Simulation summary

Calculations on the gas-phase reaction SiH(NMe2)3 + H2O → SiH(NMe2)2(OH) + HNMe2 with PBE0-D3(BJ) yield a magnitude of the imaginary vibrational frequency at the first-order saddle point of 930 cm-1, a breaking O-H bond length in the transition state of 1.180 Å, a breaking Si-N bond length in the transition state of 1.875 Å, a forming N-H bond length in the transition state of 1.295 Å and a forming Si-O bond length in the transition state of 2.129 Å.
Calculations on the gas-phase reaction Mo(Me-amd)3 + H2 → MoH(Me-amd)2 + HMe-amd (Me-amd: N,N'-dimethylacetamidinato) with PBE0-D3(BJ) yield a magnitude of the imaginary vibrational frequency at the first-order saddle point of 1084 cm-1, an interatomic distance of the breaking hydrogen-hydrogen bond in the transition structure of 1.011 Å, a breaking Mo-N bond length in the transition state of 2.218 Å, a forming N-H bond length in the transition state of 1.379 Å and a forming Mo-H bond length in the transition state of 1.903 Å.
Calculations on the gas-phase reaction BiCl3 + HF → BiFCl2 + HCl with PBE0-D3(BJ) yield a magnitude of the imaginary vibrational frequency at the first-order saddle point of 262 cm-1, a breaking F-H bond length in the transition state of 1.120 Å, a breaking Bi-Cl bond length in the transition state of 2.862 Å, a forming Cl-H bond length in the transition state of 1.578 Å and a forming Bi-F bond length in the transition state of 2.215 Å.
With PBE0-D3(BJ), we obtain for the gas-phase reaction SiH3(NSi2H6) → SiH(NSi2H6) + H2 (NSi2H6: disilylamido) a magnitude of the imaginary vibrational frequency at the first-order saddle point of 1190 cm-1, a shortest Si-H distance in the transition state (breaking bond) of 1.522 Å, a longest Si-H distance in the transition state (breaking bond) of 1.672 Å and an internuclear distance of the partially formed H-H bond in the activated complex of 1.165 Å.